DFT results

formula & space group & functional & remark & energy of mixing ΔE_mix (reference states: VCuAl and MoCuAl, both in space group P4/nmm) [meV/atom] \\
\hline
VMoCu2Al2 & P4mm & DFT-LDA & doubtful: it includes the strain energy of another functional's geometry & -3.817 \\